According to PBEsol, the (001) surface of RhSbS [P213] (9.0 Å film) has an electron affinity (EA) of 4.8 eV.

At the BEEF-vdW level, Ca replacing Sr (12-fold site) in Sr<sub>3</sub>Ba<sub>11</sub> [C2/m, #12] (1 out of 6) shows a density of electronic states g(E) within roughly 0.4 eV on either side of the Fermi level of 1.814 states/eV per atom.

According to HSE06, In<sub>3</sub>RhMg<sub>12</sub> [P4/mmm, #123] has a ΔE<sub>f</sub> of -0.1 eV/atom.

According to r2SCAN, NiCoFe<sub>3</sub> [R3m, #160] (remark: not the ground state) has a density of electronic states g(E) within roughly 0.2 eV on either side of the Fermi level of 0.825 states/eV per atom, a spin polarization near the Fermi level of -68.89 % and a largest atomic spin magnetic moment of 2.804 μB.

According to PBEsol, the (100) surface of CsPb2Cl5 [Immm] (10.8 Å film) has a calculated E<sub>g</sub>^dir of 3.286 eV.

At the HSE06 level, a neutral Sb antisite on the Sn site in SnSr<sub>2</sub>Sb<sub>2</sub> [P4/mbm, #127] (30-atom host supercell) shows a density of electronic states g(E) within roughly 0.4 eV on either side of the Fermi level of 0.462 states/eV per atom.

According to HSEsol, the (11-20) RuLiRbF<sub>6</sub> surface [P312, #149] (d<sub>slab</sub> = 5.3 Å) (remark: doubtful: the run may have ended in a false, metastable or unconverged electronic or spin state) has a calculated energy gap of 2.7 eV.

At the HSE06 level, Ca replacing W in triclinic WCuO<sub>4</sub> (1 out of 4) (remark: not the ground state) shows a length of lattice vector a of 4.825 Å, a b of 5.105 Å, a cell parameter along the c axis of 6.209 Å, an average nearest-neighbor distance at the 6-coordinate dopant site of 2.298 Å and a ΔV/V (per-atom volumes) of 6.580 %.